First-principles data

| Formula | Space group | System | Method | Longest Cr bond length in the first coordination shell [Å] | Lattice strain Δd/d0 of the (001) planes [%] |
|---|---|---|---|---|---|
| chromium manganese vanadium oxide (CrMnV2O8) | C2/m | ε_biax = -0.5% in the (001) plane | DFT-LDA | 1.944 | 0.434 |
| KLaCrO3 | C2 | +0.8% biaxial strain in the (001) plane | DFT (PBEsol) | 1.994 | -0.332 |